DFT results

Calculations on an H atom (of a hydroxyl; nearest O at 1.055 and 1.41 Å; its O has Ga at 1.84 Å (which has 4 O), In at 2.13 Å (5 O)) at an O vacancy holding two H (charge +2; as one H on metal and a hydroxyl; the missing O was bonded to 3 In; nearest metals In at 2.0 Å, In at 2.1 Å, In at 2.3 Å, Zn at 3.1 Å and In at 3.2 Å) in amorphous InGaZnO4 with LAK on r2SCAN geometries (remark: such values missed their lab check, which had only other elements; a learned potential made the glass) yield an electric quadrupole coupling constant C_Q of the ²H nucleus of 0.097 MHz and an EFG asymmetry parameter η of 0.22.